Calculated properties

| crystal | system | theory | length of the new Zn-As bond in the product [Å] | length of the new C-In bond in the product [Å] |
|---|---|---|---|---|
| clean InAs(110) | reaction ZnEt2 → ZnEt* + Et* (dissociative adsorption), in-plane supercell area 1.57 nm² | r²SCAN+rVV10 | 2.31 | 2.19 |